r2SCAN predicts that Fr2TeS2 (Cmc21) has an electron effective mass m* of 0.59 m0.
PBEsol predicts that Cs₂RbCrF₆ (Fm3̄m) has an electron effective mass m* of 2.12 m0.
PBEsol gives Li₄Ta₇Nb₅O₃₂ (P1) (remark: doubtful) an electron effective mass m* of 2.88 m0.
r2SCAN+D3(BJ) gives a two-dimensional crystal of In₂S₃ (Cmc2₁) (2 layers) an electron effective mass m* of 0.23 m0.
MS-B86bl gives Sb₄AsPTeS₃ (Cm) (remark: doubtful: the gap is so narrow that the bands may be inverted) an electron effective mass m* of 0.13 m0.
HSEsol gives Sr₂ScBiO₆ (R3̄) an electron effective mass m* of 0.61 m0.
PBEsol+D3(BJ) predicts that SrCuBiS₃ (P2₁/m) (remark: doubtful) has an electron effective mass m* of 0.47 m0.
r2SCAN predicts that BeCd₃S₂Te₂ (R3m) has an electron effective mass m* of 0.15 m0.